## In₂AsTe (space group R3̄m, no. 166), spin-orbit: if heavy
the Boltzmann equation for a metal (on r2SCAN's electron-phonon coupling, with PBEsol's spin-orbit correction) results
phonon-limited resistivity at 300 K: 12.26 μΩ cm
phonon-limited resistivity at 300 K along the best direction in r2SCAN, with any correction for spin-orbit coupling: 11.66 μΩ cm
ratio of the highest to the lowest resistivity by direction in r2SCAN, with any correction for spin-orbit coupling: 1.17
mean free path of electrons at 300 K in r2SCAN, with any correction for spin-orbit coupling: 16.0 nm
Drude lifetime of the electrons at 300 K in r2SCAN, with any correction for spin-orbit coupling: 11.8 fs
resistivity at 300 K of a square wire 8 nm wide in r2SCAN, with any correction for spin-orbit coupling: 35.2 μΩ cm

## Cu₂Ba (space group P6/mmm, no. 191), spin-orbit: if heavy
phonons alone in r2SCAN, at 300 K results
phonon-limited resistivity at 300 K: 16.55 μΩ cm
mean free path of electrons at 300 K in r2SCAN, with any correction for spin-orbit coupling: 12.5 nm

## RhRuTiSc (space group F4̄3m, no. 216), spin-orbit: if heavy
phonons alone in r2SCAN, at 300 K results
phonon-limited resistivity at 300 K: 19.20 μΩ cm
mean free path of electrons at 300 K in r2SCAN, with any correction for spin-orbit coupling: 23.6 nm

## TaW (space group Pm-3m), spin-orbit: if heavy
the Boltzmann equation for a metal (on r2SCAN's electron-phonon coupling, with PBEsol's spin-orbit correction) results
phonon-limited resistivity at 300 K: 7.19 μΩ cm
phonon-limited resistivity at 300 K along the best direction in r2SCAN, with any correction for spin-orbit coupling: 7.19 μΩ cm
ratio of the highest to the lowest resistivity by direction in r2SCAN, with any correction for spin-orbit coupling: 1.00
mean free path of electrons at 300 K in r2SCAN, with any correction for spin-orbit coupling: 10.2 nm
Drude lifetime of the electrons at 300 K in r2SCAN, with any correction for spin-orbit coupling: 11.0 fs
resistivity at 300 K of a square wire 8 nm wide in r2SCAN, with any correction for spin-orbit coupling: 16.3 μΩ cm